orthorhombic Mg3PbH2 (space group Cmcm) was studied in DFT-PBEsol (remark: without LO-TO splitting), where its maximum zone-center phonon frequency (no LO-TO splitting) equals 1241 cm-1.

Within PET-OMat-S (machine-learned potential), NaCrF6 (space group Fm-3m) (remark: without LO-TO splitting) is found to have a maximum zone-center phonon frequency (no LO-TO splitting) of 646 cm-1.

Within DFT-PBEsol, orthorhombic Hf2Ag (space group Cmmm) (remark: without LO-TO splitting) is found to have a maximum zone-center phonon frequency (no LO-TO splitting) of 149 cm-1.

Within PET-OMat-S (machine-learned potential), orthorhombic Ta3Ti2W3 (space group Immm) (remark: without LO-TO splitting) is found to have a maximum zone-center phonon frequency (no LO-TO splitting) of 237 cm-1.

Within PET-MAD-S 1.6+D3(BJ) (machine-learned potential), orthorhombic Cs3NaPd2H4 (space group Amm2) (remark: without LO-TO splitting) is found to have a maximum zone-center phonon frequency (no LO-TO splitting) of 1681 cm-1.

Within EAM (force field), tetragonal Ta3Mo4 (space group I4/mmm) (remark: without LO-TO splitting) is found to have a maximum zone-center phonon frequency (no LO-TO splitting) of 225 cm-1.

hexagonal RbScTe2 (space group P6_3/mmc) was studied in DFT-PBEsol (remark: without LO-TO splitting), where its maximum zone-center phonon frequency (no LO-TO splitting) equals 243 cm-1.

Within DFT-PBEsol, hcp Au (space group P6_3/mmc) (remark: without LO-TO splitting) is found to have a maximum zone-center phonon frequency (no LO-TO splitting) of 145 cm-1.